formula, symmetry, theory, remark, average nearest-neighbor distance around Fe (CN = 8) [Å]
V5Fe2Ru, Cmmm, r2SCAN, "doubtful: the cells may be in different spin or electronic states, so their differences needn't come from the stated change", 2.555